crystal & space group & case & functional & remark & direct multiphonon capture cross-section at 300 K (electron capture at charge +3) [cm²] \\
\hline
monoclinic HfO2 & P21/c & interstitial Hf, net spin 1 μB at charge +3 and 0 μB at charge +2 & DD-r2SCAN + one-dimensional multiphonon theory with HSE06 coupling & other routes probably dominate; such values missed their lab check badly, and real capture can be far faster & 1.5e-18 \\